Computed values

Hf3V2N5 in R-3m, (0001) biaxial strain, ε_∥ = +3%, ε_⊥ = 0 by LDA → density of states N(E) averaged over approximately E_F ± 0.2 eV 0.545 states/eV per atom
ZrVN2 in P-6m2 by PBEsol → density of states N(E) averaged over approximately E_F ± 0.2 eV 0.484 states/eV per atom
VGeSi in Fdd2, using the MoGeSi cell parameters by PBEsol → density of states N(E) averaged over approximately E_F ± 0.2 eV 0.638 states/eV per atom
KTiSSe in Pmm2 by LDA → density of states N(E) averaged over approximately E_F ± 0.2 eV 0.750 states/eV per atom, Fermi-surface average of v_F 1.342 10⁵ m/s, spin polarization P close to the Fermi level 61.82 %, largest on-site spin moment 0.652 μB
ReSeTe, ultrathin sheet by r2SCAN → density of states N(E) averaged over approximately E_F ± 0.2 eV 0.323 states/eV per atom
TaTiSe4 in P-6m2 by LAK → density of states N(E) averaged over approximately E_F ± 0.2 eV 0.431 states/eV per atom
ordered TaAs0.5P0.5 in Imm2, (001)-plane biaxial strain: -1.5% by PBE+SOC → density of states N(E) averaged over approximately E_F ± 0.2 eV 0.121 states/eV per atom
Ti3Ag in Pm-3n by PBEsol (remark: doubtful: the average over energy may be far from the value at the Fermi level itself, and can even change the other way) → density of states N(E) averaged over approximately E_F ± 0.2 eV 1.187 states/eV per atom
WNbS3Se in P3m1, using the WVS3Se cell parameters by rVV10 → density of states N(E) averaged over approximately E_F ± 0.2 eV 0.492 states/eV per atom
Zr2Al in I4/mcm, (001)-plane biaxial strain: +1.6% by LDA → density of states N(E) averaged over approximately E_F ± 0.2 eV 1.061 states/eV per atom
rock-salt niobium nitride by PBE → density of states N(E) averaged over approximately E_F ± 0.2 eV 0.480 states/eV per atom
PtNi3Al4 in P4/mmm, +1.8% shear deformation between [001] and [110] by r2SCAN → density of states N(E) averaged over approximately E_F ± 0.2 eV 0.395 states/eV per atom, strain energy per atom 1.342 meV per atom, shear stress 2.011 GPa